PET-OMAD-S (machine-learned potential) run on In3Al3P2As3Sb (Pmm2) finished: cell volume per atom = 25.4 Å³ per atom
HSE06 run on TlNaFr2Cl6 (Fm-3m), neutral thallium-on-sodium antisite, 40-atom supercell, referenced to the pure elements (remark: doubtful: it includes the strain energy of another functional's geometry) finished: E_f = 2.00 eV